According to Boltzmann equation in r2SCAN+U, CaF5Fe [P21/c] has a share of the lattice thermal conductivity that is tunnelling between modes at 300 K by the Boltzmann equation in r2SCAN+U of 44.00 % and a mean width of the phonons, as a share of their frequency, at 300 K by the Boltzmann equation in r2SCAN+U of 5.80 %.

At the Boltzmann equation in r2SCAN+U level, NaNi2O4 [Imma] shows a share of the lattice thermal conductivity that is tunnelling between modes at 300 K by the Boltzmann equation in r2SCAN+U of 6.40 % and a mean width of the phonons, as a share of their frequency, in r2SCAN+U at 300 K of 2.3 %.

At the Boltzmann equation in r2SCAN+U level, O8TiV3 [P1] shows a share of the lattice thermal conductivity that is tunnelling between modes at 300 K by the Boltzmann equation in r2SCAN+U of 9.56 % and a mean width of the phonons, as a share of their frequency, at 300 K by the Boltzmann equation in r2SCAN+U of 1.82 %.

At the Boltzmann equation in r2SCAN+U level, F6InMnNa [P42nm] shows a share of the lattice thermal conductivity that is tunnelling between modes at 300 K by the Boltzmann equation in r2SCAN+U of 15.74 % and a mean width of the phonons, as a share of their frequency, at 300 K by the Boltzmann equation in r2SCAN+U of 3.96 %.

According to Boltzmann equation in r2SCAN+U, Fe3MnO5 [Cmcm] has a share of the lattice thermal conductivity that is tunnelling between modes at 300 K by the Boltzmann equation in r2SCAN+U of 12.00 % and a mean width of the phonons, as a share of their frequency, at 300 K by the Boltzmann equation in r2SCAN+U of 3.30 %.

At the Boltzmann equation in r2SCAN+U level, orthorhombic CuO2Sr shows a share of the lattice thermal conductivity that is tunnelling between modes at 300 K by the Boltzmann equation in r2SCAN+U of 3.67 % and a mean width of the phonons, as a share of their frequency, in r2SCAN+U at 300 K of 2.2 %.

According to Boltzmann equation in r2SCAN+U, BaCu3O4 [Cmmm] has a share of the lattice thermal conductivity that is tunnelling between modes at 300 K by the Boltzmann equation in r2SCAN+U of 6.46 % and a mean width of the phonons, as a share of their frequency, in r2SCAN+U at 300 K of 2.6 %.

At the Boltzmann equation in r2SCAN+U level, Ni5O8 [R-3m] shows a share of the lattice thermal conductivity that is tunnelling between modes at 300 K by the Boltzmann equation in r2SCAN+U of 1.07 % and a mean width of the phonons, as a share of their frequency, in r2SCAN+U at 300 K of 0.7 %.

According to Boltzmann equation in r2SCAN+U, O6Si2W [C2/c] has a share of the lattice thermal conductivity that is tunnelling between modes at 300 K by the Boltzmann equation in r2SCAN+U of 6.76 % and a mean width of the phonons, as a share of their frequency, at 300 K by the Boltzmann equation in r2SCAN+U of 1.76 %.

At the Boltzmann equation in r2SCAN+U level, Ni4O9Ta2 [P-3c1] shows a share of the lattice thermal conductivity that is tunnelling between modes at 300 K by the Boltzmann equation in r2SCAN+U of 5.44 % and a mean width of the phonons, as a share of their frequency, at 300 K by the Boltzmann equation in r2SCAN+U of 2.10 %.

According to Boltzmann equation in r2SCAN+U, Ni15O24Ti4 [P-3m1] has a share of the lattice thermal conductivity that is tunnelling between modes at 300 K by the Boltzmann equation in r2SCAN+U of 4.93 % and a mean width of the phonons, as a share of their frequency, at 300 K by the Boltzmann equation in r2SCAN+U of 1.36 %.

At the Boltzmann equation in r2SCAN+U level, Be2CoCuO4 [I-4] shows a share of the lattice thermal conductivity that is tunnelling between modes at 300 K by the Boltzmann equation in r2SCAN+U of 2.81 % and a mean width of the phonons, as a share of their frequency, at 300 K by the Boltzmann equation in r2SCAN+U of 1.84 %.

According to Boltzmann equation in r2SCAN+U+rVV10, BrCl8NaTi2 [P21] has a share of the lattice thermal conductivity that is tunnelling between modes at 300 K by the Boltzmann equation in r2SCAN+U of 48.00 %, a lattice thermal conductivity in its worst direction at 300 K by the Boltzmann equation in r2SCAN+U of 0.42 W/(m K), a ratio of the best direction's lattice thermal conductivity to the worst's at 300 K by the Boltzmann equation in r2SCAN+U of 1.59, a mean width of the phonons, as a share of their frequency, at 300 K by the Boltzmann equation in r2SCAN+U of 7.00 % and a mean lattice thermal conductivity in r2SCAN+U with dispersion forces at 300 K of 0.53 W/(m K).

According to Boltzmann equation in r2SCAN+U, Mo2O12Y5 [C2] has a share of the lattice thermal conductivity that is tunnelling between modes at 300 K by the Boltzmann equation in r2SCAN+U of 37.00 % and a mean width of the phonons, as a share of their frequency, at 300 K by the Boltzmann equation in r2SCAN+U of 7.40 %.